Calculated properties

Q: What does DFT (r2SCAN) give for the (11-20) surface of V2CSi in R-3m (4.3 Å film)?
A: The work function is 3.93 eV.

Q: What does DFT-PBEsol give for the (001) surface plane of NbTiN$_{2}$ in No. 141 (film thickness 4.3 Å)?
A: The work function is 2.96 eV.

Q: What does vdW-DF-cx give for the (100) surface plane of NiZrGe$_{2}$ in No. 31 (film thickness 3.9 Å) (remark: doubtful: it includes the strain energy of another functional's geometry)?
A: The surface energy is 1.53 J/m2.

Q: What does DFT (r2SCAN) give for a neutral Sb-site vacancy (VSb) (next to 3 Ga and 1 In) in GaIn$_{2}$SbAs$_{2}$ in No. 156 (36-atom simulation cell)?
A: The computed gap between filled and empty levels is 0.000 eV.

Q: What does rVV10 give for a film, in (010) orientation, of SiCO$_{4}$ (~8 Å thick, indexed on the ordered crystal's axes, outermost O replaced by Te)?
A: The ionization potential is 5.35 eV.

Task: estimate the DFT-PBEsol result for ordered LuSb0.75P0.25 in Pm-3m.
Answer: lattice constant a 5.877 Å

Task: estimate the PBE+D3(BJ) result for a two-dimensional (2D) nanosheet of 4H-niobium(IV) selenide (3-layer) (remark: doubtful: differences from other cells or methods may come from unequal k-meshes, smearings or other settings).
Answer: cleavage energy 0.63 J/m2

Task: estimate the revPBE result for the (10$\bar{1}$0) surface plane of NiAs-type chromium(II) telluride (film thickness 7.0 Å).
Answer: magnetic moment 1.96 μB/atom

Q: What does r²SCAN+SOC give for Nb$_{3}$S$_{4}$ in No. 176 (remark: doubtful: it includes the strain energy of another functional's geometry)?
A: The formation energy is -1.33 eV/atom.

Q: What does DFT (r2SCAN) give for neutral antisite Sn on the Ge sublattice (SnGe) in ordered Sn$_{0.5}$Ge$_{0.5}$ in No. 51 (32-atom supercell, Ge-rich conditions)?
A: The formation energy is -0.23 eV.

Q: What does DFT-PBE give for hcp metallic silver in No. 194?
A: The density of states within about 0.2 eV of the Fermi level is 0.287 states/eV per atom and the mean Fermi velocity is 13.07 10⁵ m/s.

Q: What does vdW-DF give for a Hg-for-In substitution (HgIn) in Ga$_{3}$InSe$_{3}$S in No. 156 (substituted fraction x = 1/4) (remark: doubtful: a missing or small moment may come from starting with too little spin, or none)?
A: The net spin moment of the cell is 0.000 μB and the largest spin moment on one atom is 0.000 μB.

Q: What does DFT-PBEsol give for the (10$\bar{1}$0) surface plane of In$_{3}$Ni$_{2}$ in No. 164 (film thickness 7.5 Å)?
A: The mean distance to the nearest neighbour is 2.534 Å, the distance between the film's outermost nuclei is 6.266 Å and the shortest distance between two atoms is 2.457 Å.

Task: estimate the DFT (r2SCAN) result for the (100) surface plane of In$_{2}$O$_{3}$ (diindium trioxide) in No. 12 (film thickness 11.6 Å).
Answer: surface energy 0.96 J/m2

Q: What does DFT (LDA) give for the (11-20) surface of SnSi3C4 in P3m1 (8.1 Å film)?
A: The ionization potential is 5.09 eV.

Task: estimate the PET-OMat-S (machine-learned potential) result for Ir$_{2}$CeP$_{2}$ in No. 129.
Answer: volume 16.6 Å³/atom

Q: What does DFT-PBE give for the (11$\bar{2}$0) surface plane of GaIn$_{4}$As$_{2}$Sb$_{3}$ in No. 160 (film thickness 6.8 Å)?
A: The mean distance to the nearest neighbour is 2.705 Å, the distance between the film's outermost nuclei is 5.303 Å and the shortest distance between two atoms is 2.517 Å.

Q: What does PBE+D4 give for Ag$_{8}$LiNaCl$_{10}$ in No. 2?
A: The formation energy is -0.79 eV/atom.

Q: What does rev-vdW-DF2 give for a neutral Te-site vacancy (VTe) (site 1 of 4) in SnGe$_{4}$SeTe$_{4}$ in No. 8 (30-site supercell, all Δμ = 0 relative to the elemental phases)?
A: The formation energy is 2.51 eV.

Q: What does revPBE give for neutral antisite Mg on the Zn sublattice (MgZn) (site 2 of 2) in Zn$_{2}$MgO$_{3}$ in No. 157 (36-site supercell, all Δμ = 0 relative to the elemental phases) (remark: doubtful: it includes the strain energy of another functional's geometry)?
A: The formation energy is -2.37 eV.

Q: What does DFT (r2SCAN) give for the (100) surface of ScNi2Si2 in I4/mmm (5.7 Å film)?
A: The density of states within about 0.2 eV of the Fermi level is 0.669 states/eV per atom.

Task: estimate the r²SCAN+D3(BJ) result for neutral antisite Te on the Se sublattice (TeSe) (site 1 of 2) in W$_{2}$SSe$_{2}$Te in No. 156 (24-atom simulation cell).
Answer: mean outward shift of the defect site's first shell of neighbours 0.047 Å and largest shift of a host atom 0.049 Å

Task: estimate the DFT (LDA) result for a N-for-C substitution (NC) (site 4 of 5) in 15R-carborundum in No. 160 (substituted fraction x = 1/20).
Answer: substitution energy -0.85 eV

Q: What does HSEsol give for the (11-20) surface of Al2NP in P3m1 (3.5 Å film)?
A: The electron affinity is 2.86 eV.

Task: estimate the vdW-DF-cx result for the (100) surface of stishovite (SiO2) in P42/mnm (6.3 Å film) (remark: doubtful: it includes the strain energy of another functional's geometry).
Answer: surface energy 1.56 J/m2
In the lab, SiO2 (amorphous) shows a mean surface energy of 0.27 J/m² (surface enthalpy).

Q: What does HSE06@PBE give for the (001) surface plane of trirutile magnesium ditantalate (film thickness 9.3 Å)?
A: The ionization potential is 8.90 eV.

Q: What does DFT-PBEsol give for Si$_{3}$CO$_{8}$ in No. 5?
A: The bulk modulus is 33 GPa.

Task: estimate the DFT-PBEsol result for the (10$\bar{1}$0) surface plane of wurtzite aluminium nitride (film thickness 10.8 Å) (remark: doubtful: it includes the strain energy of another functional's geometry).
Answer: surface energy 2.27 J/m2

Q: What does PET-MAD-S 1.6 (machine-learned potential) give for a neutral Lu-site vacancy (VLu) in fluorite-type lutetium dihydride (24-atom supercell, Lu-rich conditions)?
A: The formation energy is 1.92 eV.

Q: What does PET-OMat-S (machine-learned potential) give for ordered Mg$_{0.5}$Hg$_{0.5}$S in No. 160?
A: The volume is 24.9 Å³/atom.

Q: What does DFT-PBEsol give for the (11$\bar{2}$0) surface plane of FePt (iron platinum) in No. 166 (film thickness 4.0 Å)?
A: The magnetic moment is 1.72 μB/atom.

Task: estimate the PBE+D3(BJ) result for a neutral Ga-site vacancy (VGa) (site 1 of 4) in ordered GaTe$_{0.25}$Se$_{0.75}$ in No. 156 (32-atom simulation cell).
Answer: computed widest gap near the Fermi level 0.542 eV and computed gap between filled and empty levels 0.000 eV